First-principles data

According to r2SCAN, Sc2Rh3Zn (space group P-3m1) has a V/N of 15.3 Å³ per atom.